Computed values

compound & symmetry & system & functional & remark & computed E$_{g}$ [eV] & experimental value \\
\hline
tetragonal ordered LaCo$_{2}$In$_{0.5}$Ga$_{1.5}$ & P-4m2, tetragonal & [001] axis strained uniaxially by -0.5% & r2SCAN & - & 0.0 & - \\
monoclinic ordered In$_{0.3}$Ga$_{0.3}$Al$_{0.4}$P$_{0.6}$As$_{0.4}$ & Cm, monoclinic & - & r2SCAN & - & 1.3 & - \\
Cs4CdZnGe2 & C2/m & -3% biaxial strain in the (001) plane & r²SCANh & - & 1.1 & - \\
trigonal NiAuAgSn$_{2}$ & P3m1, trigonal & - & optB88-vdW & - & 0.0 & - \\
Ga8As3Sb5 & P3m1 & +0.75% shear strain between [11-20] and [1-100] & r2SCAN & - & 0.0 & - \\
SbAs3Se6 & P21/m & +1.6% uniaxial strain along [100], other dimensions held & HSE06+D3 & - & 1.0 & - \\
orthorhombic V$_{6}$WPd & Cmmm, orthorhombic & - & r²SCAN+rVV10 & - & 0.0 & - \\
NdNiBi & F-43m & - & HISS & - & 0.0 & - \\
monoclinic CrIr$_{2}$Te$_{4}$ & C2/m, monoclinic & - & HSE06 & - & 0.0 & - \\
monoclinic TiMnTe$_{4}$ & C2/m, monoclinic & at p = 8 GPa & r²SCAN+SOC & - & 0.0 & - \\
trigonal Tl$_{2}$Bi$_{2}$Se$_{5}$ & P-3m1, trigonal & - & r2SCAN & - & 0.0 & - \\
orthorhombic Ga$_{4}$Al$_{3}$Sb$_{4}$As$_{3}$ & Imm2, orthorhombic & - & r2SCAN & - & 0.8 & - \\
rhombohedral Hf$_{2}$In$_{2}$C & R-3m, rhombohedral & -1.5% (0001) biaxial strain & PBEsol & - & 0.0 & - \\
triclinic RuTeCl & P-1, triclinic & ordered P-1 structure with 62% unlike-atom pairs & optB88-vdW & doubtful: the cells may differ in a second way, such as a distortion that only some of them made, so their differences needn't come from the stated change & 0.2 & - \\
FeSi5 & I4/mcm & - & HSE12 & - & 0.0 & - \\
orthorhombic PbSnMgTe$_{3}$ & Imm2, orthorhombic & - & QSGW & - & 0.5 & - \\
tetragonal Mo$_{2}$B & - & +1% (001) biaxial strain & r2SCAN & - & 0.0 & unstrained Mo2B (I4/mcm): band gap 0 eV (a metal, no gap) \\
triclinic C$_{10}$H$_{4}$N$_{2}$S$_{2}$ & P-1, triclinic & -0.5% (010) biaxial strain & DD-r²SCANH & - & 3.7 & - \\
YP5 & P21/m & +3% uniaxial strain along [100] & M06-2X & - & 2.7 & - \\
rhombohedral graphite (C) & - & [11-20] axis strained uniaxially by +1% & non-SCC DFTB+LJ (tight binding) & - & 0.0 & unstrained C (diamond, Fd-3m): band gap 5.4 eV (0 K) \\
Ga2CrTeO8 & Cmmm & -1.2% biaxial strain in the (001) plane & PBEsol & - & 0.0 & - \\
hexagonal Sc$_{2}$NbB$_{6}$ & P6/mmm, hexagonal & - & HSE06 & - & 0.0 & - \\
Ge2O3 & R-3 & - & HSE06 & - & 4.0 & - \\
tetragonal LaNiBi$_{2}$ & P4/nmm, tetragonal & - & HSE06 & - & 0.0 & - \\
monoclinic C$_{10}$H$_{4}$Br$_{2}$N$_{4}$S$_{4}$ & P2$_{1}$/c, monoclinic & at p = 1 GPa & DD-RSH-CAM & - & 2.7 & - \\
orthorhombic ZnSiO$_{3}$ & Ibam, orthorhombic & uniaxial strain ∥ [001]: +2%, transverse dimensions constant & MS1 & - & 3.8 & - \\
B8P6SbAs & Amm2 & -3.6% uniaxial strain along [001] & HSE06 & - & 1.2 & - \\
SrPdCuZn & R3m & - & PBEsol+SOC & - & 0.0 & - \\
orthorhombic Ti$_{2}$Pd$_{2}$GaSb & Ama2, orthorhombic & at p = 2.5 GPa & HSE06 & - & 0.9 & - \\
Hf2Nb2WC5 & R3m & +0.8% biaxial strain in the (0001) plane & r2SCAN & - & 0.0 & - \\
cubic Cs$_{2}$LiYI$_{6}$ & Fm-3m, cubic & uniaxial strain ∥ [110]: +2%, transverse dimensions constant & HSE06 & - & 4.1 & - \\
orthorhombic Ba$_{4}$TeSI$_{2}$ & Cmmm, orthorhombic & - & HSE06 & - & 0.0 & - \\